Computed values

We ran WC on Ag2Zn5Al (space group I4/mmm) (started as I4/mmm) and found that its N(E) within ~0.2 eV of EF is 0.311 states/eV per atom.
When RuCo3Ni3 (space group R3m) (+0.75% biaxial strain in the (0001) plane) is calculated with r2SCAN meta-GGA (remark: doubtful: the average over energy may be far from the value at the Fermi level itself, and can even change the other way), the N(E) within ~0.2 eV of EF is 1.125 states/eV per atom.